Zn substituting for Ba in rhombohedral BTO (R3m) was studied in HSE06 hybrid DFT, where its distance from the Zn atom to its nearest neighbour, O (charge +4) equals 1.97 Å, its displacement of the Zn atom from the lattice site (charge +4) equals 1.18 Å, its distance from the Zn atom to its nearest neighbour, O (charge +3) equals 2.05 Å, its displacement of the Zn atom from the lattice site (charge +3) equals 1.07 Å, its distance from the Zn atom to its nearest neighbour, O (charge +2) equals 2.03 Å and its displacement of the Zn atom from the lattice site (charge +2) equals 0.89 Å.